Calculated properties

According to hybrid DFT (HSE06), the germanium–silicon complex (Ge_{Y}–Si_{Y}) in cubic yttrium sesquioxide in Ia-3, #206 (charge +1, spin 1/2, on the Y site with 6 O at a mean 2.28 Å and the Y site with 6 O at a mean 2.28 Å, about C1 symmetry, nucleus: Y with 6 O at 2.25 to 2.37 Å, 3.79 Å from the atom with the most spin) (remark: this charge is never the stable one; the isotropic part lacks core polarization) has an isotropic ⁸⁹Y hyperfine coupling a of -7.04 MHz and an axial ⁸⁹Y hyperfine coupling b (A∥ = a + 2b) of -0.79 MHz.